Q: What does DFT (r2SCAN) give for Na1 O4 Sr1 V1 [P21/c, no. 14]?
A: The mean Na Bader volume is 9.0 Å^3, the mean Sr Bader volume is 16.3 Å^3, the mean V Bader volume is 7.5 Å^3 and the mean O Bader volume is 16.8 Å^3.